With r²SCAN, we obtain for Rb6OPo2 (space group P-3m1, #164) a static εr of 9.